Computed values

crystal & symmetry & case & method & remark & smallest-magnitude principal value of the ²⁹Si hyperfine tensor [MHz] & ²⁹Si A-tensor principal component of second-largest magnitude [MHz] & ²⁹Si principal hyperfine coupling constant of largest magnitude [MHz] \\
\hline
beta-Si$_{3}$N$_{4}$ & - & antimony incorporated on the silicon sublattice (SbSi), charge 0, spin 1/2, about Cs symmetry, nucleus: Si with 4 N at 1.71 to 1.74 Å, 5.89 Å from the atom with the most spin, mean of 2 alike & HSE & this charge is never the stable one; the isotropic part lacks core polarization & -6.95 & -6.98 & -8.46 \\
4H-SiC & P63mc & interstitial O, 4H polytype, charge +1, spin 1/2, about Cs symmetry, nucleus: Si with 4 C at 1.86 to 1.89 Å, 4.41 Å from the atom with the most spin, mean of 2 alike & HSE & the isotropic part lacks core polarization & -9.97 & -10.1 & -14.4 \\